{"formula": "La2 Ru1", "sg": "Fm-3m", "xc": "DFT (PBE)", "magnetization M [μB per atom]": 0.00}
{"formula": "Al4 Ca1 Tb1", "sg": "F-43m", "xc": "BEEF-vdW", "remark": "4f moments left out", "magnetization M [μB per atom]": 0.00}